{"compound": "tetragonal TiSnPt10P2", "space_group": "I4/mmm, tetragonal", "method": "optPBE-vdW", "E_f [eV atom⁻¹]": -0.47}
{"compound": "monoclinic C18H14N2O2Te2", "space_group": "P2_1/c, monoclinic", "method": "rVV10", "E_f [eV atom⁻¹]": -0.07}
{"compound": "monoclinic Ba5YO6", "space_group": "C2/m, monoclinic", "method": "DFT (PBEsol)", "E_f [eV atom⁻¹]": -2.70}
{"compound": "NbHf2SiC4", "space_group": "P3m1", "method": "RPA@r²SCAN", "E_f [eV atom⁻¹]": -0.09}
{"compound": "tetragonal Pb4MgSeTe4", "space_group": "I4/mmm, tetragonal", "method": "vdW-DF-cx", "remark": "doubtful: it includes the strain energy of another functional's geometry", "E_f [eV atom⁻¹]": -0.47}
{"compound": "Sr2UCoO6", "space_group": "Fm-3m", "method": "HSE06 hybrid DFT", "E_f [eV atom⁻¹]": -2.73}
{"compound": "tetragonal W2NiPt", "space_group": "I4/mmm, tetragonal", "method": "r2SCAN meta-GGA", "E_f [eV atom⁻¹]": -0.02}
{"compound": "RuCoNiAl3", "space_group": "P-3m1", "system": "P-3m1 order with 100% unlike pairs", "method": "DFT (PBEsol)", "E_f [eV atom⁻¹]": -0.66}
{"compound": "CsIF2", "space_group": "R-3m", "method": "r2SCAN meta-GGA", "E_f [eV atom⁻¹]": -2.09}
{"compound": "hexagonal Hf3S", "space_group": "P6_322, hexagonal", "method": "DFT-LDA", "E_f [eV atom⁻¹]": -0.80}
{"compound": "monoclinic NaH3NBr", "space_group": "P2_1, monoclinic", "method": "MACE-MPA-0+D3(BJ) (machine-learned potential)", "E_f [eV atom⁻¹]": -0.92}
{"compound": "PtSiGe", "space_group": "I-4", "method": "LAK", "remark": "doubtful: it includes the strain energy of another functional's geometry", "E_f [eV atom⁻¹]": -0.27}
{"compound": "monoclinic K3BAs2", "space_group": "C2/c, monoclinic", "method": "DFT (PBEsol)", "E_f [eV atom⁻¹]": -0.30}
{"compound": "orthorhombic Ni2CuSn", "space_group": "Pmmn, orthorhombic", "method": "RPA@r²SCAN", "E_f [eV atom⁻¹]": -0.19}
{"compound": "tetragonal In2AlAs3", "space_group": "I4/mmm, tetragonal", "method": "PET-MAD-S 1.6 (machine-learned potential)", "E_f [eV atom⁻¹]": -0.15}
{"compound": "monoclinic Cu2Sn3GeTe6", "space_group": "C2/m, monoclinic", "method": "DFT (PBEsol)", "E_f [eV atom⁻¹]": -0.13}